| Compound | Space group | Case | Theory | Result | measured |
|---|---|---|---|---|---|
| tetragonal ordered Ba0.5Ca0.5HfO3 | I-42m | - | SevenNet-0+D3(BJ) (machine-learned potential) | volume 14 Å³ per atom | - |
| CdI2-type tin diselenide | - | pressurized to 6 GPa | LDA | calculated band gap 0.0 eV | SnSe2 (P-3m1) at ambient pressure: band gap = 1.03 eV |